* Ga2Co5Mn [I4/mmm, #139]: r2SCAN meta-GGA ΔH_f -0.14 eV atom⁻¹
* ordered Mg0.4Cd0.2Zn0.4Se [Cmc21, #36]: r2SCAN+rVV10 ΔH_f -1.05 eV atom⁻¹
* Ga4CdAs4S [Cm, #8]: r2SCAN meta-GGA ΔH_f -0.50 eV atom⁻¹
* ordered YMg0.75Zn0.25 [P4/mmm, #123]: r2SCAN meta-GGA ΔH_f -0.18 eV atom⁻¹